BaSrTi$_{2}$O$_{6}$ (BST50) (Fm$\bar{3}$m, #225) by DFT-LDA (remark: doubtful: it includes the strain energy of another functional's geometry) → ΔE$_{mix}$ vs. I4/mcm SrTiO$_{3}$ and I4/mcm BaTiO$_{3}$ 7.948 meV/atom